{"compound": "quartz (SiO2)", "space_group": "No. 154", "system": "defect pair of an aluminum substitutional on silicon and a sodium interstitial (Al_Si–Na_i), charge -1, spin 1/2, about C1 symmetry, nucleus: Al with 4 O at 1.71 to 1.78 Å, part of the defect, 3.24 Å from the atom with the most spin", "method": "DD-PBE0 on HSE06 geometries", "remark": "this charge is never the stable one; the isotropic part lacks core polarization", "isotropic ²⁷Al hyperfine coupling a [MHz]": 0.56, "axial ²⁷Al hyperfine coupling b (A∥ = a + 2b) [MHz]": -0.26}